DFT results

DFT-r2SCAN predicts that Ni2Ti3Si3Ge (#8) has a DOS within ~0.2 eV of E_F of 0.443 states/eV per atom.